Computed values

| formula | functional | remark | formation energy when neutral (from hcp Co, bcc W and solid Se) [eV] |
|---|---|---|---|
| Co substituting for W adjacent to V_Se in free-standing monolayer 2H-WSe2 | rev-vdW-DF2 | not checked against measurements | 4.20 |